We ran r2SCAN on antiperovskite La3PbC and found that its occupied Pb 6p band center relative to the Fermi level is -1.75 eV, its n(C 2p) per atom summed over filled states is 3.1 and its occupied C 2p band center relative to the Fermi level is -1.89 eV.
We ran r²SCAN+rVV10 on Pt2 S6 Sb1 (space group C2/m, #12) and found that its occupied S 3p band center relative to the Fermi level is -4.25 eV.
When As3 Hf1 Zr2 (space group Immm, #71) is calculated with r2SCAN, the occupied As 4p band center relative to the Fermi level is -4.22 eV.
When Np2 Rb2 S5 (space group Cmce, #64) is calculated with r²SCAN+rVV10, the occupied S 3p band center relative to the Fermi level is -2.70 eV.
When As2 Cu1 Y1 (space group P4/nmm, #129) is calculated with r2SCAN, the occupied As 4p band center relative to the Fermi level is -3.27 eV.
When C2 Sc4 Sn1 Te1 (space group P-6m2, #187) is calculated with r2SCAN, the occupied C 2p band center relative to the Fermi level is -2.20 eV, the n(Te 5s) per atom summed over filled states is 1.7, the occupied Te 5s band center relative to the Fermi level is -12.07 eV, the n(Te 5p) per atom summed over filled states is 4.6 and the occupied Te 5p band center relative to the Fermi level is -3.68 eV.
We ran r2SCAN on Cu1 In2 S4 (space group Fd-3m, #227) and found that its occupied S 3p band center relative to the Fermi level is -2.56 eV.
We ran r2SCAN on Ti3SnC2 MAX phase (space group P63/mmc, #194) and found that its occupied C 2p band center relative to the Fermi level is -3.57 eV.